{"formula": "B2NP", "sg": "R3m, no. 160", "xc": "DFT (PBE)", "formation energy [eV/atom]": -0.30}
{"formula": "Cs2CuInBr6", "sg": "I4/mmm", "case": "+1.5% biaxial strain in the (110) plane, other dimensions held", "xc": "PBE+D3", "mean electron effective mass [m_e]": 1.99}
{"formula": "wurtzite InSb", "sg": "P63mc", "case": "-0.5% biaxial strain in the (0001) plane", "xc": "PET-OMAD-S+D3(BJ) (machine-learned potential)", "lowest optical phonon at the zone centre (negative if imaginary) [cm⁻¹]": 28.89}
{"formula": "MgHgS2", "sg": "P6_3mc, no. 186", "xc": "DFT (PBEsol)", "elastic constant C13 [GPa]": 41.33, "elastic constant C33 [GPa]": 92.58, "elastic constant C44 [GPa]": 13.37, "Poisson's ratio (Hill average)": 0.373, "longitudinal speed of sound in a polycrystal [km/s]": 4.008, "transverse speed of sound in a polycrystal [km/s]": 1.801}
{"formula": "Bi2TeSe", "sg": "P3m1", "case": "+2% biaxial strain in the (0001) plane, other dimensions held", "xc": "PET-OMat-S+D3(BJ) (machine-learned potential)", "energy relative to the unstrained cell [meV/atom]": 7.669, "mean in-plane stress, positive in tension [GPa]": 1.835}
{"formula": "ScIn3O6", "sg": "R3", "case": "+2% uniaxial strain along [11-20], other dimensions held", "xc": "DFT (PBEsol)", "remark": "doubtful", "hole mass (harmonic mean over directions) [m_e]": 1.918}
{"formula": "TaW7", "sg": "C2/m", "case": "-2.25% biaxial strain in the (001) plane, other dimensions held", "xc": "EAM (force field)", "energy relative to the unstrained cell [meV/atom]": 37.14, "mean in-plane stress, positive in tension [GPa]": -17.40}
{"formula": "CrMoTe6", "sg": "Fm-3m, no. 225", "xc": "PET-OMat-S (machine-learned potential)", "elastic constant C11 [GPa]": 65.59, "elastic constant C12 [GPa]": 21.33, "elastic constant C44 [GPa]": -25.94}
{"formula": "CoCaF4", "sg": "Cmmm, no. 65", "xc": "PBEsol+U", "volume [Å³/atom]": 13.4}
{"formula": "Be2MgAs2", "sg": "P-3m1, no. 164", "xc": "DFT (PBEsol)", "lowest optical phonon at the zone centre (negative if imaginary) [cm⁻¹]": 96.86}
{"formula": "ZnCdMgO3", "sg": "P3m1, no. 156", "case": "-3% biaxial strain parallel to (0001)", "xc": "HSE06@PBE", "calculated smallest direct gap [eV]": 2.748}
{"formula": "AlSc2GaB2N6", "sg": "Cm, no. 8", "case": "uniaxially strained by +2% along [100], zero transverse strain", "xc": "DFT (PBE)", "mean distance to the nearest neighbour [Å]": 1.742, "shortest distance from Sc to its first shell of neighbours [Å]": 2.031, "longest distance from Sc to its first shell of neighbours [Å]": 2.598}
{"formula": "Hg2CrO4", "sg": "I4/mmm", "xc": "DFT (PBE)", "lattice constant a [Å]": 3.571, "lattice constant c [Å]": 14.33, "density [g/cm³]": 9.401, "mean distance to the nearest neighbour [Å]": 2.079}
{"formula": "AlNiCu2", "sg": "Fm-3m, no. 225", "xc": "RPBE", "density of states within about 0.2 eV of the Fermi level [states/eV per atom]": 0.409, "mean Fermi velocity [10⁵ m/s]": 7.935}
{"formula": "Be4Se3S5", "sg": "P1, no. 1", "xc": "DFT (LDA)", "volume [Å³/atom]": 17.6}
{"formula": "SiGe5", "sg": "I-4m2", "case": "at 1.5 GPa", "xc": "DFT (LDA)", "lowest optical phonon at the zone centre (negative if imaginary) [cm⁻¹]": 76.27}
{"formula": "Sr2PdO3", "sg": "Immm", "case": "-0.75% biaxial strain in the (100) plane", "xc": "HSE06@PBE", "calculated band gap [eV]": 1.95}
{"formula": "Cu2SSe", "sg": "R3m", "xc": "DFT (PBE)", "volume [Å³/atom]": 19.5}
{"formula": "Mg5S3Se2", "sg": "I-4m2, no. 119", "xc": "PET-OMAD-S (machine-learned potential)", "bulk modulus [GPa]": 52}
{"formula": "nickelous oxide", "sg": "R-3m, no. 166", "case": "+2.4% (11-20) biaxial strain, out-of-plane dimension fixed", "xc": "DFT (PBEsol)", "mean distance to the nearest neighbour [Å]": 2.085, "shortest distance from Ni to its first shell of neighbours [Å]": 2.085, "longest distance from Ni to its first shell of neighbours [Å]": 2.109}
{"formula": "NaGaSSe", "case": "sheet", "xc": "PW91", "density of states within about 0.2 eV of the Fermi level [states/eV per atom]": 1.383}
{"formula": "CsBa", "sg": "C2/m", "xc": "DFT (LDA)", "density of states within about 0.2 eV of the Fermi level [states/eV per atom]": 1.453}
{"formula": "Pd3Mn3AsP2", "sg": "P-6, no. 174", "xc": "PET-OMat-S (machine-learned potential)", "elastic constant C44 [GPa]": 27.34, "Poisson's ratio (Hill average)": 0.377, "longitudinal speed of sound in a polycrystal [km/s]": 4.065, "transverse speed of sound in a polycrystal [km/s]": 1.804, "elastic Debye temperature [K]": 247.4}
{"formula": "2H-carborundum", "sg": "P6_3mc, no. 186", "case": "+1% biaxial strain parallel to (0001)", "xc": "GW (G0W0@PBE)", "calculated band gap [eV]": 3.24, "experiment": "unstrained SiC (2H, P63mc): band gap = 3.2 eV"}
{"formula": "Cu2CdSnO4", "sg": "P-3m1", "xc": "DFT (r2SCAN)", "density of states within about 0.4 eV of the Fermi level [states/eV per atom]": 0.353, "spin polarisation near the Fermi level [%]": -39.97, "largest spin moment on one atom [μB]": 0.185}
{"formula": "NbTaLi2O6", "sg": "R3, no. 146", "case": "-1.5% (0001) biaxial strain, out-of-plane dimension fixed", "xc": "PET-OMat-S+D3(BJ) (machine-learned potential)", "energy relative to the unstrained cell [meV/atom]": 5.259, "mean in-plane stress, positive in tension [GPa]": -5.126}
{"formula": "PbAsO3", "sg": "Fm-3m, no. 225", "xc": "HSE06@PBE", "calculated band gap [eV]": 1.18}
{"formula": "CdI2-type platinum(IV) selenide", "case": "+1.2% biaxial strain parallel to (0001)", "xc": "PBE+D3(BJ)", "strain normal to the (0001) plane [%]": -1.589}
{"formula": "C3Si5", "sg": "Cm, no. 8", "xc": "r2SCAN+rVV10", "remark": "doubtful: it includes the strain energy of another functional's geometry", "formation energy [eV/atom]": 0.51}
{"formula": "Cu2AuAg", "sg": "Pmm2", "case": "-1% biaxial strain in the (001) plane", "xc": "EAM (force field)", "energy relative to the unstrained cell [meV/atom]": 1.495, "mean in-plane stress, positive in tension [GPa]": -1.636}
{"formula": "Cs2SnI6", "sg": "Fm-3m", "case": "-2% biaxial strain in the (001) plane", "xc": "HSE06+D3(BJ)", "calculated band gap [eV]": 0.54}
{"formula": "Ga4TeSe2S", "sg": "Cm, no. 8", "case": "+2.4% (001) biaxial strain, out-of-plane dimension fixed", "xc": "rev-vdW-DF2", "mean distance to the nearest neighbour [Å]": 2.578, "shortest distance from Se to its first shell of neighbours [Å]": 2.479, "longest distance from Se to its first shell of neighbours [Å]": 2.488}